Computed values

Crystal; Symmetry; Method; Volume per atom [Å^3/atom]
Al5NP3As; R3m; GFN1-xTB (tight binding); 19.7
BaSrZn2SiAl; P3m1; PET-MAD-S 1.6 (machine-learned potential); 26.5